{"compound": "Au2AgIn", "space_group": "Pmmn", "method": "r2SCAN meta-GGA", "modulus of rigidity [GPa]": 19.7, "elastic modulus [GPa]": 55.7, "Poisson ratio": 0.42, "volumetric mass density [g cm⁻³]": 13.9, "bulk modulus [GPa]": 110, "A^U": 2.4}